Si₂N₂O (disilicon dinitride oxide) (Cmc2₁), B_Si–V_O center, charge 0, spin 1/2, about C1 symmetry, nucleus: O with 2 Si at 1.62 Å, 3.78 Å from the atom with the most spin; HSE06; p contribution to the site's PAW-sphere spin magnetisation 0.002 electrons
quartz (silicon dioxide) (P3₂21), B_Si, charge 0, spin 1/2, about C1 symmetry, nucleus: O with 2 Si at 1.60 to 1.62 Å, 2.59 Å from the atom with the most spin; HSE06; p contribution to the site's PAW-sphere spin magnetisation 0.040 electrons
monoclinic hafnia, Al_Hf–N_O center, charge +1, spin 1/2, on the O site with 3 Hf at a mean 2.08 Å, about C1 symmetry, nucleus: O with 3 Hf at 2.06 to 2.11 Å, 2.62 Å from the atom with the most spin; HSE06 (remark: this charge is never the stable one); p contribution to the site's PAW-sphere spin magnetisation 0.012 electrons
4H-silicon carbide, Nᵢ–Oᵢ center, 4H polytype, charge +2, spin 1/2, about Cs symmetry, nucleus: N with 2 C at 1.39 to 1.43 Å and 1 Si at 1.68 Å, part of the defect and with the most spin; HSE06; p contribution to the site's PAW-sphere spin magnetisation 0.260 electrons
HfZrO4 (Pc), C on O's site next to a vacancy of O, polar orthorhombic phase, Hf and Zr in alternate (001) planes, charge +3, spin 1/2, on the O site with 1 Hf and 2 Zr at a mean 2.11 Å and the O site with 2 Hf and 1 Zr at a mean 2.11 Å, about C1 symmetry, nucleus: O with 1 C at 1.40 Å, 1 Hf at 2.17 Å and 2 Zr at 2.21 to 2.28 Å, 1.4 Å from the atom with the most spin; HSE06; p contribution to the site's PAW-sphere spin magnetisation 0.063 electrons
beta-silicon nitride (P6₃/m), B_Si–P_Si center, charge -1, spin 1/2, about C1 symmetry, nucleus: N with 1 P at 1.71 Å and 2 Si at 1.74 to 1.75 Å, 1.71 Å from the atom with the most spin; HSE06 (remark: this charge is never the stable one); p contribution to the site's PAW-sphere spin magnetisation 0.023 electrons
argutite (germania), V_O, charge +1, spin 1/2, about C2v symmetry, nucleus: O with 3 Ge at 1.86 to 1.95 Å, 1.86 Å from the atom with the most spin; HSE06 (remark: this charge is never the stable one); p contribution to the site's PAW-sphere spin magnetisation 0.064 electrons
α-Al2O3 (R-3c), C on Al's site next to interstitial H, charge -1, spin 1/2, about C1 symmetry, nucleus: O with 1 C at 1.42 Å and 3 Al at 1.93 to 2.02 Å, 1.42 Å from the atom with the most spin; HSE06 (remark: this charge is never the stable one); p contribution to the site's PAW-sphere spin magnetisation 0.034 electrons
wurtzite aluminum nitride (P6₃mc), O_N–V_Al center, charge +1, spin 3/2, about Cs symmetry, nucleus: N with 4 Al at 1.89 Å, 2.87 Å from the atom with the most spin, mean of 2 alike; HSE06 (remark: a state with opposed spins is lower; the ground state is unsure); p contribution to the site's PAW-sphere spin magnetisation 0.032 electrons
monoclinic zirconium dioxide (P2₁/c), V_O–V_Zr center, charge -3, spin 1/2, on the O site with 3 Zr at a mean 2.09 Å, about C1 symmetry, nucleus: O with 2 Zr at 1.94 to 1.95 Å, 3.66 Å from the atom with the most spin; HSE06; p contribution to the site's PAW-sphere spin magnetisation 0.005 electrons
wurtzite ZnO (P63mc), interstitial N, charge +2, spin 1/2, about Cs symmetry, nucleus: O with 1 N at 1.36 Å and 1 Zn at 2.04 Å, 1.36 Å from the atom with the most spin; HSE06 (remark: this charge is never the stable one); p contribution to the site's PAW-sphere spin magnetisation 0.099 electrons
InGaZnO₄ (IGZO) (P2/m), N_O–V_In center, Ga and Zn ordered in rows, charge 0, spin 1, on the In site with 6 O at a mean 2.19 Å and the O site with 1 Ga and 3 In at a mean 2.15 Å, about C1 symmetry, nucleus: N with 1 O at 1.23 Å, 1 Zn at 2.13 Å and 2 In at 2.36 to 2.45 Å, part of the defect and with the most spin; HSE06; p contribution to the site's PAW-sphere spin magnetisation 0.542 electrons
periclase (magnesia), V_Mg, charge 0, spin 1, about D4h symmetry, nucleus: O with 5 Mg at 2.14 to 2.23 Å, with the most spin, mean of 2 alike; HSE06 (remark: HSE06, which gave the structure, may spread the hole too far); p contribution to the site's PAW-sphere spin magnetisation 0.627 electrons
wurtzite GaN (P63mc), Fe on Ga's site next to interstitial H, charge +1, spin 5/2, about C3v symmetry, nucleus: N with 1 Fe at 1.91 Å and 3 Ga at 1.95 to 1.99 Å, 1.91 Å from the atom with the most spin, mean of 3 alike; HSE06; p contribution to the site's PAW-sphere spin magnetisation 0.125 electrons
bixbyite indium(III) oxide (Ia3̄), V_In–V_O center, charge 0, spin 1/2, on the In site with 6 O at a mean 2.19 Å, about C1 symmetry, nucleus: O with 4 In at 2.18 to 2.24 Å, 2.66 Å from the atom with the most spin; HSE06 (remark: this charge is never the stable one); p contribution to the site's PAW-sphere spin magnetisation 0.055 electrons
rutile TiO2 (P42/mnm), vacancy of Ti, charge -3, spin 1/2, about C1 symmetry, nucleus: O with 3 Ti at 1.94 to 2.00 Å, 2.45 Å from the atom with the most spin; HSE06 (remark: this charge is never the stable one); p contribution to the site's PAW-sphere spin magnetisation 0.094 electrons